{"compound": "fully passivated Si(100)-2×1 with one NH2 on each dimer atom along one side of the row and one H on each along the other", "system": "band of the antisymmetric Hf-Cl stretch of Cl bonded to Hf (mixed with the motion of the slab's own bonds; one mode per cell) at the reacting site after the step N-H* + HfCl4 → N-HfCl3* + HCl, 1.2 nm² cell", "method": "DFT (PBEsol)", "remark": "the product may have lower forms; less sure, as it couples to atoms that were held", "harmonic normal-mode frequency [1/cm]": 327}
{"compound": "β-Si3N4(0001) surface terminated with 6.0 NH2 and 6.0 NH per nm²", "system": "band of the antisymmetric Si-N stretch of N bonded to two C and Si (one mode per cell) at the reacting site after the step N-H* + SiMe2(NMe2)2 → N-SiMe(NMe2)2* + CH4, 1.5 nm² cell", "method": "r²SCAN+rVV10", "remark": "such values missed their lab check in r2SCAN+rVV10; the product may have lower forms", "harmonic normal-mode frequency [1/cm]": 672, "harmonic frequency with H replaced by D [1/cm]": 571}
{"compound": "hydroxylated monoclinic HfO2(-111), with 2.3 terminal OH and 2.3 bridging OH per nm²", "system": "band of the bend of OH bonded to two Hf (the 4th highest in wavenumber of 4 such; one mode per cell) at the reacting site after the step O-H* + WF6 → O-WF5* + HF, 1.3 nm² cell", "method": "DFT (PBEsol)", "remark": "such values missed their lab check in r2SCAN+rVV10; the product may have lower forms", "harmonic normal-mode frequency [1/cm]": 664}
{"compound": "hydroxylated α-Al2O3(0001) slab bearing 15.3 bridging OH per square nanometer of surface", "system": "band of the skeletal bend at CH bonded to two C and Hf (the lower in wavenumber of 2 such; one mode per cell) at the reacting site after the step O-H* + Hf(MeCp)2Me(OMe) → O-Hf(MeCp)2(OMe)* + CH4, 1.4 nm² cell", "method": "rev-vdW-DF2", "remark": "such values missed their lab check in r2SCAN+rVV10; the product may have lower forms", "harmonic normal-mode frequency [1/cm]": 599}